First-principles data

When AlScIn2N4 in No. 65 is calculated with PBEsol, the lowest optical phonon at the zone centre (negative if imaginary) is 101.0 cm⁻¹.

When SrMgPtGe2 in I-4m2 is calculated with PET-OMat-S (machine-learned potential), the lowest optical phonon at the zone centre (negative if imaginary) is 75.70 cm⁻¹.

When VIr3 in Pm-3m (at 6 GPa) is calculated with r2SCAN, the lowest optical phonon at the zone centre (negative if imaginary) is 125.9 cm⁻¹.

When xenon in No. 194 (pressurized to 4.5 GPa) is calculated with rVV10, the lowest optical phonon at the zone centre (negative if imaginary) is 45.46 cm⁻¹.

When In4PSb3 in R3m (-4.5% biaxial strain in the (0001) plane) is calculated with r2SCAN, the lowest optical phonon at the zone centre (negative if imaginary) is 27.69 cm⁻¹.

We ran PET-OMat-S (machine-learned potential) on nickel metaphosphate in No. 12 (constrained to the NiV2O6 lattice) (remark: doubtful: it relaxed to a cell whose proportions differ from the given one's by over 8%) and found that its lowest optical phonon at the zone centre (negative if imaginary) is -199.4 cm⁻¹.

When Ba4Cd2BiAsSb2 in Pm is calculated with r2SCAN, the lowest optical phonon at the zone centre (negative if imaginary) is 43.17 cm⁻¹.

When zirconium silicate in No. 186 is calculated with PBEsol, the lowest optical phonon at the zone centre (negative if imaginary) is 20.16 cm⁻¹.